Calculated properties

1. amorphous oxide with a metal composition of In:Ga:Zn = 1:3:6, O atom (bonded to 1 Ga and 2 Zn at 1.82 to 1.93 Å), defect-free, quenched sample 6: LAK on r2SCAN geometries (remark: such values missed their lab check; a learned potential made the glass) ¹⁷O quadrupolar coupling constant C_Q 4.61 MHz
2. O dangling bond backed by one Hf near the amorphous HfO2/monolayer MoS2 interface, 1.4 Å into the amorphous HfO2 from interface 1, total charge 0, reaction: O-H + H′2 → O-H′ + HH′: r2SCAN+rVV10 (remark: one path at one site in one model; more than one step, with one saddle converged; not checked against measurements) energy at the top of the reaction barrier, taking the isolated uncharged passivated site plus H2 in vacuum as zero 1.46 eV